Compound; Case; Method; Remark; Result
short-circuited VN(111)/ZrO₂(001)/VN(111) capacitor with a polar Pca2_1 film and N-terminated electrodes; 8 cation planes thick, rock-salt VN strained to fit the film, abrupt single-domain model, polarization counted from cubic fluorite, at the interface that the polarization points toward; r2SCAN+rVV10; "not checked against measurements; the electrode is strained by up to 5.0%; an electrode reconstructed; the film reconstructed here"; "number of contacts from film O to electrode V, normalized by interface area 6.3 per nm²; min. contact length (film O to electrode V) 1.92 Å; average O(film)–V(electrode) bond length 1.96 Å; number of contacts from film Zr to electrode N, normalized by interface area 16.3 per nm²; closest Zr(film)···N(electrode) contact 2.16 Å; mean contact distance d(Zr_film–N_electrode) 2.42 Å"
a shorted capacitor of tetragonal (P4mm) BaTiO3 (001) between VN(001) electrodes; 17 cation planes thick, ending in BaO, rock-salt VN strained to fit the film, abrupt single-domain model, at the interface that the polarization points away from; r2SCAN+rVV10; not checked against measurements; "number of contacts from film O to electrode V, normalized by interface area 6.4 per nm²; min. contact length (film O to electrode V) 1.79 Å; average O(film)–V(electrode) bond length 1.79 Å; number of contacts from film Ba to electrode V, normalized by interface area 31.8 per nm²; min. contact length (film Ba to electrode V) 3.11 Å; average Ba(film)–V(electrode) bond length 3.57 Å"